a-InGaZnO<sub>4</sub> (cooling rate 270 K/ps), Zn atom (neighbours O at 1.93, 1.95, 1.99 and 2.12 Å; nearest metal Ga at 3.22 Å), defect-free, quenched sample 7
functional: LAK ΔSCF on r2SCAN geometries
remark: not checked against measurements; a learned potential made the glass
Zn 2p BE shift vs. mean Zn BE of the defect-free film: -0.31 eV